{"formula": "(010)-oriented LT-zirconium molybdate surface", "xc": "the study of adsorption in HSE06 (starting from r²SCAN's structures)", "adsorption energy E_ads of CO calculated with the HSE06 hybrid functional [eV]": -0.47}
{"formula": "(100)-oriented cubic cesium iodide surface", "sg": "#225", "xc": "the study of adsorption in HSE06 (starting from r²SCAN+rVV10's structures)", "adsorption energy E_ads of CO calculated with the HSE06 hybrid functional [eV]": -0.06}
{"formula": "(102)-oriented tetragonal BeHg₃Te₄ surface", "sg": "#121", "case": "slab: large", "xc": "the study of adsorption in HSE06 (starting from r²SCAN+rVV10's structures)", "adsorption energy E_ads of CO calculated with the HSE06 hybrid functional [eV]": -0.62}
{"formula": "(101̄0)-oriented δ3-molybdenum mononitride surface", "xc": "the study of adsorption in HSE06 (starting from r²SCAN's structures)", "remark": "on one of two sides that nearly tie", "adsorption energy E_ads of CO calculated with the HSE06 hybrid functional [eV]": -1.336}